Cr₇IrTa₈O₃₂ (P1̄, no. 2) | r²SCAN+U | D_calc 8.07 g cm⁻³ | ΔE vs. competing phases 36 meV atom⁻¹
Gd₃MgAlSi₃O₁₀N₂ (I4₁/a, no. 88) | DFT-r2SCAN (remark: the magnetic order is undecided) | maximum on-site magnetic moment 6.87 μB | net magnetization 0.00 T | energy advantage of parallel spin alignment over the best alternative arrangement -1 meV per magnetic atom
La₄Y₂O₉ (C2/m, no. 12), (001) face | G0W0 from r²SCAN, with the vacuum from r²SCAN (remark: about 0.4 eV less on a face of like energy) | E_vac − E_VBM (G0W0, lowest-energy surface) 6.76 eV
RbLaSiO₄ (Pnma, no. 62) | DFT-r2SCAN | magnetic moment 0.00 μB per atom
copper(I) nitrate (R3̄c, no. 167), (112̄6) face | DFT-r2SCAN (remark: may be polar) | surface energy γ 0.29 J/m^2
Li₂HfTe₃ (C2/m, no. 12) | r²SCAN+rVV10 | formation energy from the elements -1.06 eV/atom
diindium triselenide (P31m, no. 157) | r²SCAN+rVV10 | formation energy from the elements -0.65 eV/atom; vs expt.: In2Se3 (phase not stated): formation enthalpy -345.6 kJ/mol, or -0.7164 eV/atom (298 K)
Na3VO4 (Imma), interstitial He | DFT-r2SCAN (remark: in a cell of 16 atoms) | binding energy Eb of one inserted He atom -0.11 eV | relaxation volume of one He interstitial 1.8 Å^3
CuSc₂Ti₈N₈ (C2, no. 5) | DFT-r2SCAN | mean atomic volume 10.9 Å3/atom
Pr2TeF4 (R-3m) | r²SCAN+rVV10 | G 49 GPa | Young's modulus 127 GPa
MgAlVO₄ (P4₁22, no. 91) | DFT-r2SCAN (remark: the magnetic order is undecided) | magnetic moment 0.00 μB per atom
La₂NS (P6₃/mmc, no. 194), (101̄2) face | DFT-r2SCAN | surface energy γ 0.89 J/m^2
Ca9CdO10 (Cmmm), gap: HSE06, wavelength: 589, thickness: 500 | an independent-particle absorption spectrum (r²SCAN, shifted to HSE06's gap) | theoretical blueshift of the optical absorption onset from the electronic band gap 0.66 eV | index of refraction at 589 nm 1.90 | birefringence at a wavelength of 589 nm 0.003
BaRhPdInPb (P4/nmm), (111) surface | DFT-r2SCAN | electron work function 3.42 eV
TmCo₄Sn₆ (I4̄2m, no. 121) | DFT-r2SCAN | G 57 GPa | Young's modulus 145 GPa
MgS (P4/m) | DFT-r2SCAN | K0 73 GPa; vs expt.: MgS (Fm-3m): bulk modulus 78.9 GPa
Zn9O8F2 (P-4m2) | a fit to the RPA's screening (on r²SCAN's bands) | inverse range of the dielectric screening 1.36 Å⁻¹
LuZn₈Co₁₅S₃₂ (R3m, no. 160) | DFT-r2SCAN | magnetic moment 0.00 μB per atom
ordered RhIn₀.₅Ga₀.₅ (P4/mmm, no. 123) | r²SCAN+rVV10 | K0 196 GPa
Fe₉Ga (P4/m, no. 83), (201) face | DFT-r2SCAN | surface energy γ 2.47 J/m^2
RbBaBiTeO₆ (F4̄3m, no. 216) | r²SCAN+rVV10 | formation energy from the elements -1.89 eV/atom
Ba2InSb2F (P42/mcm) | r²SCAN+rVV10 | formation energy from the elements -1.75 eV/atom
LiAgAu2Ti2O6 (C2) | DFT-r2SCAN | formation energy from the elements -2.03 eV/atom
CoNi₃Si₄ (P2₁/m, no. 11) | DFT-r2SCAN | G 90 GPa | Young's modulus 234 GPa
Ba₄PdIn₂O₈ (I4/mmm, no. 139) | DFT-r2SCAN | D_calc 6.62 g cm⁻³ | ΔE vs. competing phases 31 meV atom⁻¹ | cohesive energy (E_coh) 4.88 eV/atom
BaSr₂V₂O₈ (R3̄m, no. 166) | DFT-r2SCAN | K0 87 GPa
Sc₂Si (Pnma, no. 62), element: Si | DFT-r2SCAN | γ (most stable face and termination) 1.25 J/m^2 | electron work function for the energetically most favorable surface orientation and termination 3.27 eV | Si fraction of the lowest-energy surface in top view 15 %
Fe4N3 (I4/mmm) | DFT-r2SCAN | formation energy from the elements 0.02 eV/atom
ordered ThCd₀.₅Zn₀.₅AsN (R3̄m, no. 166) | r²SCAN+rVV10 | mean atomic volume 19.8 Å3/atom
Ca₈Hf₃GeO₁₆ (P2₁/m, no. 11) | DFT-r2SCAN | G 70 GPa | Young's modulus 174 GPa
BaCe₂ZrN₄ (Cmmm, no. 65) | DFT-r2SCAN | D_calc 7.27 g cm⁻³ | ΔE vs. competing phases 103 meV atom⁻¹ | cohesive energy (E_coh) 5.87 eV/atom | electronic density of states at the Fermi level N(EF) 0.62 per eV per atom
ordered HgSe₀.₇₅S₀.₂₅ (I4̄2m, no. 121), (001) face | DFT-r2SCAN (remark: on the second side of (001), next to Hg and S) | H₂ dissociation barrier starting from the gas-phase molecule at the r2SCAN level 1.28 eV | transition-state energy ETS for dissociative adsorption of H₂ (r²SCAN) 1.28 eV | DFT-r2SCAN energy of side-by-side H₂ dissociation products 0.49 eV